First-principles data

Hf₂MoPd [P4/mmm, No. 123], (110) surface, 4.7 Å film
functional: PET-OMat-S (machine-learned potential)
surface energy γ: 1.81 J m⁻²

NiSe [P42/mnm], (001) surface, 10.7 Å film
functional: r²SCAN
surface energy γ: 0.81 J m⁻²

La₂RuPd [Fm-3m, No. 225], (110) surface, 10.1 Å film
functional: HSE
remark: doubtful: it includes the strain energy of another functional's geometry
surface energy γ: 0.76 J m⁻²

Hf2MnIr [P4/mmm], (110) surface, 4.5 Å film
functional: GGA-PBEsol
surface energy γ: 2.14 J m⁻²

AuGaSe2 [I-42m], (101) surface, 5.1 Å film
functional: HSE
surface energy γ: 0.25 J m⁻²

Ir₂In₅ [C2/c, No. 15], (001) surface, 11.4 Å film
functional: HSE
remark: doubtful: it includes the strain energy of another functional's geometry
surface energy γ: 1.19 J m⁻²

Cu₈Sn [I4/mmm, No. 139], (100) surface, 7.8 Å film
functional: LDA
remark: doubtful: it includes the strain energy of another functional's geometry
surface energy γ: 1.66 J m⁻²

La2AlSi [P21/m], (100) surface, 11.7 Å film
functional: AM05
remark: doubtful: it includes the strain energy of another functional's geometry
surface energy γ: 1.19 J m⁻²

CdHfF₆ [Fm-3m, No. 225], (001) surface, 12.6 Å film
functional: r²SCAN
surface energy γ: 0.35 J m⁻²

Cs₂SnCl₂At₂ [I4/mmm, No. 139], (100) surface, 11.1 Å film
functional: GGA-PBEsol
surface energy γ: 0.13 J m⁻²

Ta₄WMo [P4/mmm, No. 123], (110) surface, 4.5 Å film
functional: EAM (force field)
surface energy γ: 2.07 J m⁻²

Zr₈N₂O [C2/m, No. 12], (010) surface, 11.5 Å film
functional: HSE
remark: doubtful: it includes the strain energy of another functional's geometry
surface energy γ: 2.21 J m⁻²

GaAlB2P4 [Cm], (010) surface, 5.2 Å film
functional: GGA-PBEsol
surface energy γ: 1.15 J m⁻²

Rh2ZnGe [Fm-3m], (110) surface, 4.2 Å film
functional: r2SCAN+D3(BJ)-ATM
surface energy γ: 1.67 J m⁻²

Y₂ZnSn [P2₁/m, No. 11], (100) surface, 11.2 Å film
functional: r²SCAN
surface energy γ: 1.24 J m⁻²

Zr₃NbAl₂C₂ [P3m1, No. 156], (11-20) surface, 6.5 Å film
functional: PET-OMAD-S (machine-learned potential)
surface energy γ: 2.14 J m⁻²

Ba6NO3F2 [C2/m], (010) surface, 11.7 Å film
functional: r2SCAN+D3(BJ)-ATM
surface energy γ: 0.52 J m⁻²

Rb₂CdSnCl₆ [R-3, No. 148], (10-10) surface, 8.7 Å film
functional: rVV10
surface energy γ: 0.24 J m⁻²

titanium aluminide [Pmma, No. 51], (010) surface, 17.4 Å film
functional: GGA-PBEsol
surface energy γ: 1.71 J m⁻²

LaAl₂C₂ [P-3m1, No. 164], (10-11) surface, 8.2 Å film
functional: r²SCAN
surface energy γ: 1.36 J m⁻²

Mo2Al [P-3m1], (10-11) surface, 11.0 Å film
functional: HSE12s
remark: doubtful: it includes the strain energy of another functional's geometry
surface energy γ: 2.73 J m⁻²

Ru4Ir5 [I4/mmm], (110) surface, 11.4 Å film
functional: r2SCAN+SOC
surface energy γ: 3.47 J m⁻²

In₄Sn₅ [C2/m, No. 12], (010) surface, 7.2 Å film
functional: r²SCAN
surface energy γ: 0.32 J m⁻²

MgCdZn₂O₄ [I-4m2, No. 119], (100) surface, 8.8 Å film
functional: r2SCAN+D3(BJ)
remark: doubtful: it includes the strain energy of another functional's geometry
surface energy γ: 0.97 J m⁻²

SnGe₄Te₅ [Cm, No. 8], (010) surface, 8.4 Å film
functional: rVV10
remark: doubtful: it includes the strain energy of another functional's geometry
surface energy γ: 0.37 J m⁻²

HfTiN2 [R-3m], (11-20) surface, 6.2 Å film
functional: optB88-vdW
remark: doubtful: it includes the strain energy of another functional's geometry
surface energy γ: 3.11 J m⁻²

CdInSbS [R3m, No. 160], (11-20) surface, 6.6 Å film
functional: TM
remark: doubtful: it includes the strain energy of another functional's geometry
surface energy γ: 0.38 J m⁻²

YbPd2Si [Pnma], (010) surface, 3.4 Å film
functional: r²SCAN
surface energy γ: 1.59 J m⁻²

La₆RhCo₂ [P-31m, No. 162], (11-20) surface, 3.5 Å film
functional: GGA-PBEsol
surface energy γ: 0.96 J m⁻²

YbPb [P4/mmm, No. 123], (110) surface, 12.5 Å film
functional: LDA
remark: doubtful: it includes the strain energy of another functional's geometry
surface energy γ: 0.75 J m⁻²

Ca₄IrCu [C2/c, No. 15], (001) surface, 5.3 Å film
functional: r2SCAN+D3(BJ)-ATM+SOC
remark: doubtful: it includes the strain energy of another functional's geometry
surface energy γ: 0.55 J m⁻²

SrSbS₂I [P2₁/m, No. 11], (110) surface, 12.6 Å film
functional: SOGGA
remark: doubtful: it includes the strain energy of another functional's geometry
surface energy γ: 0.18 J m⁻²